Calculated properties

[PET-OMat-S (machine-learned potential)] MoWO6 in #63, Cmcm order with 67% unlike pairs: energy relative to the Pmm2 order = 8.930 meV/atom
[r2SCAN+rVV10] TaBa2ScO6 in #123, P4/mmm order with 33% unlike pairs (remark: doubtful: it includes the strain energy of another functional's geometry): energy relative to the Pmm2 order = 0.202 meV/atom
[DFT (PBE)] TiHfBa2O6 in #225 (remark: doubtful: it includes the strain energy of another functional's geometry): energy relative to the Pmm2 order = -0.636 meV/atom